Computed values

Na2Mg2Si2O7 in P-31m by LAK => volume 10.7 Å³/atom
3C-AlN, under 8 GPa by PBE0 => calculated band gap 5.33 eV; vs experiment: AlN (zincblende, F-43m) at ambient pressure: band gap 5.34 eV
Ga7P6Sb in #160 by SevenNet-l3i5 (machine-learned potential) => energy of formation -0.35 eV/atom
TiHf2B6 in #191 by r2SCAN+D3(BJ)-ATM => volume 9.4 Å³/atom